DFT results

ZrRhAs in F-43m, no. 216
functional: r2SCAN
hole mass (harmonic mean over directions): 0.334 m_e

LuAgSe2 in P2/m, no. 10
functional: LDA
hole mass (harmonic mean over directions): 0.247 m_e

YSi2NbO8 in I-4
functional: PBEsol
hole mass (harmonic mean over directions): 1.499 m_e
shear modulus (Hill average): 97.80 GPa
Young's modulus (Hill average): 256.1 GPa
elastic constant C11: 407.8 GPa
elastic constant C12: 184.9 GPa

Cu3ScIn2O6 in C2/m, no. 12
functional: PBEsol
remark: doubtful: it relaxed to a cell whose proportions differ from the given one's by over 8%
hole mass (harmonic mean over directions): 2.798 m_e
shear modulus (Hill average): 37.11 GPa
Young's modulus (Hill average): 102.1 GPa
highest zone-centre vibration of the computed cell: 664.7 cm⁻¹
energy of mixing from CuInO2 and CuScO2 in the R-3m structure: 22.28 meV/atom
Poisson's ratio (Hill average): 0.376

SrSbNO2 in Ima2, no. 46
functional: mBEEF
hole mass (harmonic mean over directions): 1.265 m_e

BaAg2SiSe2S2 in Fmm2, no. 42
functional: PBEsol
hole mass (harmonic mean over directions): 0.429 m_e
highest zone-centre vibration of the computed cell: 509.0 cm⁻¹

CaInSCl in R3m
functional: rVV10
hole mass (harmonic mean over directions): 0.657 m_e
shear modulus (Hill average): 11.59 GPa
Young's modulus (Hill average): 30.01 GPa
elastic constant C11: 50.11 GPa
elastic constant C12: 17.72 GPa

FrLaO2 in P63/mmc, no. 194
functional: HSE06
remark: doubtful
hole mass (harmonic mean over directions): 1.139 m_e

Cs3KI4 in Cmmm, no. 65
functional: r²SCAN+D4
remark: doubtful
hole mass (harmonic mean over directions): 1.235 m_e

YAlSi2O7 in C2, no. 5
functional: r2SCAN
remark: doubtful
hole mass (harmonic mean over directions): 2.515 m_e

In3Ga4P6As in R3m, no. 160
functional: LDA
hole mass (harmonic mean over directions): 0.124 m_e

NaAlSeS in C2, no. 5
functional: MVS
hole mass (harmonic mean over directions): 1.683 m_e

Fr3Cs2HBr4 in C2/m, no. 12
functional: AM05
remark: doubtful
hole mass (harmonic mean over directions): 2.706 m_e

TaCoSi in F-43m, no. 216
functional: r2SCAN
remark: doubtful
hole mass (harmonic mean over directions): 1.145 m_e

BeCd2ZnSe4 in R3m, no. 160
functional: SOGGA
hole mass (harmonic mean over directions): 0.253 m_e

SnZnS2 in R3m, no. 160
functional: rev-vdW-DF2
hole mass (harmonic mean over directions): 0.560 m_e
shear modulus (Hill average): 15.38 GPa
Young's modulus (Hill average): 38.89 GPa
elastic constant C11: 83.55 GPa
elastic constant C12: 29.52 GPa